First-principles data

Within PBE, ZrTiO₄ (Pc, no. 7) is found to have a mass per unit volume of 5.015 g/cm^3, a ⟨dNN⟩ of 1.924 Å, a unit cell dimension a of 4.999 Å, a length of lattice vector b of 5.001 Å, a cell parameter along the c axis of 5.413 Å and a lattice parameter β (conventional cell) of 96.33 °. Experiment gives ZrTiO4 (orthorhombic, Pbcn) a density of 5.15 g/cm³ (theoretical density from unit cell).
Within PBEsol, Y5Ga2N7 (R3m) is found to have a me* of 0.18 m₀.
InAlO₃ (R3c, no. 161) (+0.75% uniaxial strain parallel to [11̄00]) was studied in PET-OMAD-S (machine-learned potential), where its V/N equals 10.2 A^3/atom.
Within SevenNet-0 (machine-learned potential), MoTaW2 (P4/mmm) is found to have a bulk modulus B0 of 281 GPa.